rev-vdW-DF2 predicts that the band of the Si-O stretch of OH bonded to Hf and Si (mixed with the motion of the slab's own bonds; one mode per cell) at the reacting site after the step Hf-O-H* + ZrCl4 → Hf-O-ZrCl3* + HCl (earlier: HfCl4 binds at O-H and loses Cl as HCl, then H2O replaces the grafted group's Cl with OH, releasing HCl (three times)) on (101)-oriented alpha-cristobalite SiO₂ with 4.9 Q3 Si-OH surface sites per nm² (cell covering 1.6 square nanometres) (remark: the product may have lower forms) has a mean bond length ⟨r⟩ of the stretching bonds of 1.700 Å.

rev-vdW-DF2 predicts that the band of the antisymmetric Sn-H stretch of SnH3 bonded to Ge (2 modes per cell) at the reacting site after the step SnH4(g) → SnH3* + H* (at the two atoms of one dimer (bare Ge and bare Ge)) on otherwise H-terminated Si(001)-2×1 (cell covering 2.4 square nanometres) (remark: the product may have lower forms) has a mean bond length ⟨r⟩ of the stretching bonds of 1.725 Å.

DFT-PBEsol gives the band of the antisymmetric Si-N stretch of NH bonded to two Si (mixed with the bend of NH bonded to two Si; one mode per cell) on amorphous Si3N4 with 4.3 F and 4.3 NH per nm² (cell covering 1.2 square nanometres) (remark: one small patch, and a learned potential made the glass) a mean bond length ⟨r⟩ of the stretching bonds of 1.693 Å.